{"compound": "ordered Mg0.125Zn0.875O", "space_group": "I-42m", "system": "N(O) center (next to 4 Zn), site fraction 1/16", "method": "r2SCAN+D3(BJ)", "calculated gap between filled and empty levels [eV]": 0.000}
{"compound": "MgCdHg3Te5", "space_group": "Imm2", "system": "(010) surface, 9.2 Å film", "method": "MS1", "remark": "doubtful: it includes the strain energy of another functional's geometry", "surface energy [J/m2]": 0.18}
{"compound": "Cr3V2", "space_group": "I4/mmm", "system": "Sn(V) center, site fraction 1/10", "method": "DFT (PBEsol)", "density of states within about 0.4 eV of the Fermi level [states/eV per atom]": 0.886}
{"compound": "HfCrFeAl", "space_group": "F-43m", "system": "(110) surface, 4.3 Å film", "method": "DFT-LDA", "remark": "doubtful: it includes the strain energy of another functional's geometry", "surface energy [J/m2]": 2.50}
{"compound": "Ni2CoW", "space_group": "I4/mmm", "method": "DFT (r2SCAN)", "formation energy [eV/atom]": 0.04}
{"compound": "Si4C", "space_group": "Imm2", "system": "V(Si)⁰ center (site 3 of 5), C-rich environment, 30 atoms per supercell", "method": "DFT (r2SCAN)", "formation energy [eV]": 1.61}
{"compound": "WSnF5", "space_group": "C2/c", "system": "(100) surface, 8.4 Å film", "method": "r2SCAN+SOC", "ionization energy [eV]": 4.18}
{"compound": "Co8RhS8", "space_group": "I4/mmm", "system": "N(S) center (5-fold site), site fraction 1/16", "method": "hybrid DFT (HSE06)", "remark": "doubtful: this method may have relaxed the cell to another structure than the given one", "density of states within about 0.4 eV of the Fermi level [states/eV per atom]": 0.263}
{"compound": "(11-20) GaAuHf4N2 surface", "space_group": "P-6m2", "system": "d_slab = 6.4 Å", "method": "MACE-MPA-0 (machine-learned potential)", "surface energy [J/m2]": 1.58}
{"compound": "(100) ordered ZnS0.8Te0.2 surface", "space_group": "I-4", "system": "d_slab = 13.0 Å", "method": "hybrid DFT (HSE06)", "electron affinity [eV]": 3.70}
{"compound": "Y2Cu3InGa4", "space_group": "C222", "system": "Zn substituting for Ga (site 1 of 3), 1 in 12", "method": "DFT (PBEsol)", "density of states within about 0.4 eV of the Fermi level [states/eV per atom]": 0.392}
{"compound": "MoBaF6", "space_group": "R-3m", "method": "PET-OMat-S (machine-learned potential)", "remark": "doubtful: the cell is unstable against strain in DFT", "elastic constant C11 [GPa]": 65.32, "elastic constant C12 [GPa]": 43.68, "elastic constant C13 [GPa]": 24.87, "elastic constant C33 [GPa]": 91.65, "elastic constant C44 [GPa]": 2.36}
{"compound": "GaK4Br5", "space_group": "I4", "system": "V(Br)⁰ center (5-fold site), supercell size: 30 atoms", "method": "DFT (PBEsol)", "net spin moment of the cell [μB]": 1, "largest spin moment on one atom [μB]": 0.269}
{"compound": "Zn2Ag2Ca", "space_group": "I4/mmm", "system": "In(Ag) center, site fraction 1/10", "method": "rMS-RPBEl", "density of states within about 0.4 eV of the Fermi level [states/eV per atom]": 0.421}
{"compound": "ZnBa2O3", "space_group": "C2/c", "method": "AM05", "remark": "doubtful: it includes the strain energy of another functional's geometry", "formation energy [eV/atom]": -2.42}
{"compound": "vanadium diselenide", "space_group": "Cmce", "method": "r2SCAN+D3(BJ)", "net magnetic moment [μB/atom]": 0.33}
{"compound": "(110) ZnNiRhV surface", "space_group": "P4mm", "system": "d_slab = 5.7 Å", "method": "DFT (PBEsol)", "calculated band gap [eV]": 0.00}
{"compound": "CaZnP", "space_group": "C2/m", "method": "DFT (PBEsol)", "bulk modulus [GPa]": 63}
{"compound": "IrRh5Al6", "space_group": "C2/m", "system": "Zn substituting for Al (next to 2 Ir and 6 Rh), 1 in 18", "method": "hybrid DFT (HSE06)", "substitution energy [eV]": 0.92}
{"compound": "Au5Ru4", "space_group": "I4/mmm", "method": "DFT-LDA", "calculated band gap [eV]": 0.00}
{"compound": "Zn2Ge3O8", "system": "(100)-oriented film, about 10 Å thick, orientation given in the ordered crystal's axes, with copper in place of the outermost zinc", "method": "hybrid DFT (HSE06)", "net magnetic moment [μB/atom]": 0.08}
{"compound": "Cu3Sc3SiGe2", "space_group": "P-62m", "method": "PET-OMAD-S (machine-learned potential)", "elastic constant C44 [GPa]": 89.08, "Poisson's ratio (Hill average)": 0.236, "longitudinal speed of sound in a polycrystal [km/s]": 5.797, "transverse speed of sound in a polycrystal [km/s]": 3.406, "elastic Debye temperature [K]": 451.3}
{"compound": "ordered Ta0.375Nb0.625P", "space_group": "Cm", "system": "Bi(P) center (site 4 of 8), site fraction 1/16", "method": "mBEEF", "density of states within about 0.4 eV of the Fermi level [states/eV per atom]": 0.229}
{"compound": "TiZrAl4O10", "space_group": "Amm2", "system": "V(O)⁰ center (next to 2 Al and 2 Zr), supercell size: 48 atoms", "method": "HISS", "calculated widest gap near the Fermi level [eV]": 3.367, "calculated gap between filled and empty levels [eV]": 2.422}